First-principles data

1. W2Se3Te (Cm): rVV10 formation energy -0.32 eV/atom